Computed values

formula & space group & system & theory & remark & result \\
\hline
In3GaAlP5 & Cm & at 2 GPa & HSE & - & theoretical smallest direct gap 2.157 eV \\
MgBa5S6 & #12 & - & WC & - & theoretical smallest direct gap 2.166 eV \\
SnLa3O & #221 & +1.6% biaxial (001) strain at constant perpendicular cell length & SevenNet-0 (machine-learned potential) & without LO-TO splitting & highest zone-center phonon 153 cm⁻¹ \\
Ag2Pd3Mg & #164 & - & WC & - & density of states within about 0.2 eV of the Fermi level 0.214 states/eV per atom \\